Simulation summary

* Mg<sub>2</sub>La<sub>3</sub>Pt<sub>2</sub>AuIn in Amm2, no. 38: GGA-PBEsol mean density of states in a window of roughly ±0.2 eV centred on E<sub>F</sub> 0.695 states/eV per atom
* Eu in P63/mmc, (11-20) surface, 11.4 Å film: GGA-PBEsol mean density of states in a window of roughly ±0.2 eV centred on E<sub>F</sub> 2.031 states/eV per atom, spin polarization near E<sub>F</sub> 46.20 %, largest atomic spin magnetic moment 7.343 Bohr magnetons
* Zr<sub>4</sub>CoPt in I422, no. 97: r2SCAN+rVV10 mean density of states in a window of roughly ±0.2 eV centred on E<sub>F</sub> 1.240 states/eV per atom
* Pt<sub>4</sub>Ni<sub>3</sub>Sn in I4/mmm, no. 139, (100) surface plane, 3.9 Å thick: AM05 mean density of states in a window of roughly ±0.2 eV centred on E<sub>F</sub> 1.466 states/eV per atom, spin polarization near E<sub>F</sub> -63.10 %, largest atomic spin magnetic moment 0.749 Bohr magnetons